DFT results

Compound	Symmetry	Method	Remark	Result
CaIr2B2	Fddd	HSE06+SOC	-	undoped carriers of each sign (300 K) 7.6e+20 per cm³; undoped carriers of each sign (600 K) 7.9e+20 per cm³; undoped carriers of each sign (900 K) 8.5e+20 per cm³
ordered Bi2Te2.5S0.5	Cm	r²SCAN+SOC	The undoped crystal's own electrons and holes change the coefficient by 10 μV/K or more up to 10¹⁹ per cm³ at 300 K, up to 10²⁰ at 600 K and up to 10²⁰ at 900 K, and the second set's often at heavier doping and lower temperature too. Those values, of which some even have their sign reversed, hang on the gap, and on giving electrons and holes the same relaxation time. r2SCAN usually makes a gap too narrow. HSE06 gives these bands a gap of 0.04 eV	undoped carriers of each sign (300 K) 3e+18 per cm³; undoped carriers of each sign (600 K) 1.8e+19 per cm³; undoped carriers of each sign (900 K) 4.6e+19 per cm³
La2BiN	P4/nmm	HSE06+SOC	-	undoped carriers of each sign (300 K) 6.4e+19 per cm³; undoped carriers of each sign (600 K) 9.3e+19 per cm³; undoped carriers of each sign (900 K) 1.4e+20 per cm³
Zn4InGaO7	P63/mmc	r²SCAN+SOC	-	undoped carriers of each sign (900 K) 6.9e+15 per cm³
Bi2O2Se	I4/mmm	r²SCAN+SOC	The undoped crystal's own electrons and holes change the coefficient by 10 μV/K or more up to 10¹⁸ per cm³ at 600 K and up to 10¹⁹ at 900 K, and the second set's often at heavier doping and lower temperature too. Those values, of which some even have their sign reversed, hang on the gap, and on giving electrons and holes the same relaxation time. r2SCAN usually makes a gap too narrow. HSE06 gives these bands a gap of 0.82 eV	undoped carriers of each sign (600 K) 2.3e+17 per cm³; undoped carriers of each sign (900 K) 3e+18 per cm³
Cu3TaTe2Se2	Cmm2	r²SCAN+SOC	-	undoped carriers of each sign (900 K) 5.9e+16 per cm³
GeRuS	Pmn21	HSE06+SOC	-	undoped carriers of each sign (900 K) 6.9e+16 per cm³
ErZnAsO	P4/nmm	r²SCAN+SOC	-	undoped carriers of each sign (900 K) 2.8e+16 per cm³
Ca3Ge2P4	P21/c	r²SCAN+SOC	The undoped crystal's own electrons and holes change the coefficient by 10 μV/K or more up to 10¹⁸ per cm³ at 900 K, and the second set's often at heavier doping and lower temperature too. Those values hang on the gap, and on giving electrons and holes the same relaxation time. r2SCAN usually makes a gap too narrow. HSE06 gives these bands a gap of 1.37 eV	undoped carriers of each sign (600 K) 4.5e+15 per cm³; undoped carriers of each sign (900 K) 2.3e+17 per cm³
Yb4Mg3H14	P-62m	r²SCAN+SOC	The undoped crystal's own electrons and holes change the coefficient by 10 μV/K or more up to 10¹⁹ per cm³ at 300 K, up to 10²¹ at 600 K and up to 10²¹ at 900 K, and the second set's often at heavier doping and lower temperature too. Those values, of which some even have their sign reversed, hang on the gap, and on giving electrons and holes the same relaxation time. r2SCAN usually makes a gap too narrow. HSE06 gives these bands a gap of 1.83 eV; The holes are so heavy that they may hop rather than move in bands, which the calculation assumes	undoped carriers of each sign (300 K) 5.6e+17 per cm³; undoped carriers of each sign (600 K) 7e+19 per cm³; undoped carriers of each sign (900 K) 4.2e+20 per cm³
LuAgSi	P-62m	r²SCAN+SOC	The undoped crystal's own electrons and holes change the coefficient by 10 μV/K or more up to 10²¹ per cm³ at 300 K, up to 10²¹ at 600 K and up to 10²¹ at 900 K, and the second set's often at heavier doping and lower temperature too. Those values, of which some even have their sign reversed, hang on the overlap, and on giving electrons and holes the same relaxation time. r2SCAN can close a real gap. HSE06 gives these bands no gap	undoped carriers of each sign (300 K) 3.4e+20 per cm³; undoped carriers of each sign (600 K) 4e+20 per cm³; undoped carriers of each sign (900 K) 4.9e+20 per cm³
Ge3Te2Se	Pmmn	r²SCAN+SOC	The undoped crystal's own electrons and holes change the coefficient by 10 μV/K or more up to 10¹⁹ per cm³ at 600 K and up to 10²⁰ at 900 K, and the second set's often at heavier doping and lower temperature too. Those values hang on the gap, and on giving electrons and holes the same relaxation time. r2SCAN usually makes a gap too narrow. HSE06 gives these bands a gap of 0.45 eV	undoped carriers of each sign (300 K) 8.9e+16 per cm³; undoped carriers of each sign (600 K) 3.5e+18 per cm³; undoped carriers of each sign (900 K) 1.9e+19 per cm³
ordered Cd0.2Zn0.8Se	R3m	HSE06+SOC	-	undoped carriers of each sign (900 K) 2.7e+14 per cm³
BaPt4As6	C2/c	HSE06+SOC	-	undoped carriers of each sign (300 K) 4.8e+13 per cm³; undoped carriers of each sign (600 K) 7.8e+16 per cm³; undoped carriers of each sign (900 K) 1.4e+18 per cm³
Hf2N2Se	P63/mmc	r²SCAN+SOC	The undoped crystal's own electrons and holes change the coefficient by 10 μV/K or more up to 10¹⁸ per cm³ at 900 K, and the second set's often at heavier doping and lower temperature too. Those values hang on the gap, and on giving electrons and holes the same relaxation time. r2SCAN usually makes a gap too narrow. HSE06 gives these bands a gap of 1.42 eV	undoped carriers of each sign (600 K) 6e+15 per cm³; undoped carriers of each sign (900 K) 2.4e+17 per cm³
NaAlGe	P4/nmm	r²SCAN+SOC	The undoped crystal's own electrons and holes change the coefficient by 10 μV/K or more up to 10²⁰ per cm³ at 300 K, up to 10²¹ at 600 K and up to 10²¹ at 900 K, and the second set's often at heavier doping and lower temperature too. Those values hang on the overlap, and on giving electrons and holes the same relaxation time. r2SCAN can close a real gap. HSE06 gives these bands no gap	undoped carriers of each sign (300 K) 1.5e+20 per cm³; undoped carriers of each sign (600 K) 2e+20 per cm³; undoped carriers of each sign (900 K) 2.6e+20 per cm³